Computed values

zinc-blende gallium arsenide (F-43m), Ga-site Pt, q = -2, S = 1/2, approximate Cs symmetry | HSE06 | spin population summed over all As atoms: 0.41 electrons | spin population summed over all Ga atoms: 0.16 electrons | spin population summed over all Pt atoms: 0.43 electrons